With r2SCAN+D3(BJ), we obtain for a (11-20)-oriented surface of hexagonal CsIrS2 [P63/mmc] (9.4-Å-thick slab) a theoretical bandgap energy of 0.64 eV.
With PBEsol, we obtain for the (110) surface of V9Mo [C2/m] (8.0 Å film) a theoretical bandgap energy of 0.00 eV.
With HSE12s, we obtain for a (11-20)-oriented surface of hexagonal NbAuAl [P-6m2] (10.9-Å-thick slab) a theoretical bandgap energy of 0.00 eV.
Calculations on the (111) surface of L12 Pt3Sn [Pm-3m] (11.6 Å film) with r2SCAN+SOC yield a theoretical bandgap energy of 0.00 eV.
With vdW-DF3-opt2, we obtain for the (11-20) surface of Cs2TcF6 [P-3m1] (12.4 Å film) a theoretical bandgap energy of 0.00 eV.
Calculations on a free-standing 2D crystal of monoclinic NbMo2S2Se4 [Cm] (2L) with r2SCAN yield a theoretical bandgap energy of 0.00 eV.
Calculations on tetragonal SrPb2SnO [P4/mmm] with optPBE-vdW yield a theoretical bandgap energy of 0.00 eV.
With PBEsol, we obtain for triclinic Li2ZnSiSeSTe2 [P1] a theoretical bandgap energy of 1.39 eV.
Calculations on the (100) surface of BaMgAg2In [I-4m2] (4.5 Å film) with HISS yield a theoretical bandgap energy of 0.00 eV.
Calculations on a (110)-oriented surface of cubic MgYPdAu [F-43m] (4.8-Å-thick slab) with PBEsol yield a theoretical bandgap energy of 0.00 eV.
Calculations on a (010)-oriented surface of orthorhombic NbSi2C3 [Imm2] (9.7-Å-thick slab) with r2SCAN yield a theoretical bandgap energy of 0.00 eV.
With PBEsol, we obtain for the (101) surface of Zr3Fe2Au [P4/mmm] (11.8 Å film) a theoretical bandgap energy of 0.00 eV.